Task: estimate the r²SCAN+rVV10 result for Ga5As4P (P6_3/mmc).
Answer: formation energy per atom -0.20 eV atom⁻¹

Task: estimate the r²SCAN+rVV10 result for Co2RhBi3 (P6_3/mcm).
Answer: formation energy per atom 0.13 eV atom⁻¹

Q: What does r2SCAN give for Mn3Ir7Al6 (P4mm)?
A: The formation energy per atom is -0.84 eV atom⁻¹.

Task: estimate the r2SCAN result for BaAgZnO3 (Pmm2).
Answer: formation energy per atom -1.60 eV atom⁻¹

Q: What does r²SCAN+rVV10 give for ScAs3S6 (P2_1/c)?
A: The formation energy per atom is -0.67 eV atom⁻¹.

Task: estimate the r2SCAN result for SnSi6 (C2/m).
Answer: formation energy per atom 0.05 eV atom⁻¹

Task: estimate the r2SCAN result for AcIrP (P213).
Answer: formation energy per atom -1.26 eV atom⁻¹

Task: estimate the r²SCAN+U+rVV10 result for CoMoF6 (R-3).
Answer: formation energy per atom -2.58 eV atom⁻¹

Q: What does r2SCAN give for Sc2IrO5 (P2/m)?
A: The formation energy per atom is -2.68 eV atom⁻¹.

Task: estimate the r2SCAN result for NiCo3Te8 (P-3m1).
Answer: formation energy per atom -0.18 eV atom⁻¹

Task: estimate the r²SCAN+rVV10 result for Ir3Pt2P2 (C2/c).
Answer: formation energy per atom -0.16 eV atom⁻¹

Task: estimate the r²SCAN+rVV10 result for Ti3Te7 (P2_1/m).
Answer: formation energy per atom -0.73 eV atom⁻¹

Q: What does r²SCAN+U give for Ni2HfO5 (R-3m)?
A: The formation energy per atom is -1.74 eV atom⁻¹.

Q: What does r²SCANh give for ZnZrN2 (R-3m)?
A: The formation energy per atom is -1.05 eV atom⁻¹.

Q: What does r2SCAN give for cubic perovskite BaBiO3?
A: The formation energy per atom is -1.97 eV atom⁻¹.

Task: estimate the r2SCAN result for Zn3Fe2SiS8 (P-4).
Answer: formation energy per atom -0.73 eV atom⁻¹